Simulation summary

[DD-PBE0 on HSE06 geometries] 4H-SiC (P63mc), vanadium (V, which isn't a vacancy) on Si's site next to interstitial C, 4H polytype, charge 0, spin 1/2, on the quasi-cubic site of Si, about Cs symmetry, nucleus: Si with 4 C at 1.84 to 1.90 Å, 3.13 Å from the atom with the most spin, mean of 2 alike (remark: the isotropic part lacks core polarization): isotropic ²⁹Si hyperfine coupling a = -15.6 MHz, axial ²⁹Si hyperfine coupling b (A∥ = a + 2b) = -0.78 MHz
[r2SCAN on HSE06 geometries] diamond cubic Si (Fd-3m), Se on Si's site next to Se on Si's site, charge +1, spin 1/2, about D3d symmetry, nucleus: Si with 4 Si at 2.35 to 2.37 Å, 2.35 Å from the atom with the most spin, mean of 12 alike (remark: probably depends on the cell's size; sensitive to the k-mesh; the isotropic part lacks core polarization): isotropic ²⁹Si hyperfine coupling a = 3.94 MHz, axial ²⁹Si hyperfine coupling b (A∥ = a + 2b) = -0.39 MHz
[DD-PBE0 on HSE06 geometries] zincblende SiGe, Pd(Si) center, an ordered alloy, charge -1, spin 1/2, about C1 symmetry, nucleus: Si with 4 Ge at 2.40 to 2.41 Å, 3.99 Å from the atom with the most spin, mean of 2 alike (remark: not the lowest state that a search found; the ground state is unsure; sensitive to the k-mesh; rough, as it's sensitive to the k-mesh; the isotropic part lacks core polarization): isotropic ²⁹Si hyperfine coupling a = -21.8 MHz, axial ²⁹Si hyperfine coupling b (A∥ = a + 2b) = -2.92 MHz
[PBEsol on HSE06 geometries] HfSiO4 (I41/amd), Al on Si's site next to F on O's site, charge -1, spin 1/2, about Cs symmetry, nucleus: Si with 4 O at 1.60 to 1.63 Å, 3.64 Å from the atom with the most spin, mean of 2 alike (remark: this charge is never the stable one; the isotropic part lacks core polarization): isotropic ²⁹Si hyperfine coupling a = -1.26 MHz, axial ²⁹Si hyperfine coupling b (A∥ = a + 2b) = -1.17 MHz
[r2SCAN on HSE06 geometries] α-Al2O3 (R-3c), C on O's site next to Si on Al's site, charge +2, spin 1/2, about C1 symmetry, nucleus: Si with 5 O at 1.78 to 1.92 Å and 1 C at 1.87 Å, part of the defect, 1.87 Å from the atom with the most spin (remark: the isotropic part lacks core polarization): isotropic ²⁹Si hyperfine coupling a = 43.2 MHz, axial ²⁹Si hyperfine coupling b (A∥ = a + 2b) = 0.90 MHz
[PBEsol on HSE06 geometries] α-quartz SiO2 (P3221), C on Si's site next to Hf on Si's site, charge +1, spin 1/2, about C1 symmetry, nucleus: Si with 4 O at 1.59 to 1.68 Å, 1.68 Å from the atom with the most spin (remark: the isotropic part lacks core polarization): isotropic ²⁹Si hyperfine coupling a = 36.6 MHz, axial ²⁹Si hyperfine coupling b (A∥ = a + 2b) = -0.79 MHz
[r2SCAN on HSE06 geometries] beta-trisilicon tetranitride, Cd(Si) center, charge 0, spin 1, about Cs symmetry, nucleus: Si with 4 N at 1.71 to 1.73 Å, 1.73 Å from the atom with the most spin, mean of 3 alike (remark: the isotropic part lacks core polarization): isotropic ²⁹Si hyperfine coupling a = 12.3 MHz, axial ²⁹Si hyperfine coupling b (A∥ = a + 2b) = 0.18 MHz
[r2SCAN on HSE06 geometries] sinoite (disilicon dinitride oxide), Co(Si) center, charge 0, spin 5/2, about C1 symmetry, nucleus: Si with 1 O at 1.60 Å and 3 N at 1.72 to 1.73 Å, 3.21 Å from the atom with the most spin (remark: the isotropic part lacks core polarization): isotropic ²⁹Si hyperfine coupling a = -3.88 MHz, axial ²⁹Si hyperfine coupling b (A∥ = a + 2b) = -0.90 MHz